At the r2SCAN level, the (001) facet of distrontium stannate (Sr2SnO4) in P4_2/ncm, no. 138 (terminated by 2 O, with 2 Sr beneath) shows an outer atoms move out from slab middle (O) of -0.03 Å.
At the r²SCAN+rVV10 level, the (100) surface of Mg4Te3Se in P-4m2 (ending in Mg2TeSe over Mg2Te2, from the bulk band edges) shows an electron affinity of 3.23 eV.
At the r2SCAN level, the (131) facet of C3Nb2Ta in C2/m, no. 12 (C3Nb2Ta-terminated, with C3Nb2Ta beneath) shows a surface energy of 1.61 J/m2.
At the DD-RSH-CAM level, an oxygen monovacancy in ordered Mg0.5Cd0.5O in Cm, no. 8 (Wyck. 2a, frac. coords. 0.31 0 0.46) (remark: further charges may be stable) shows a transition level above valence band (+2/0) of 2.36 eV and a transition level below conduction band (+2/0) of 1.38 eV.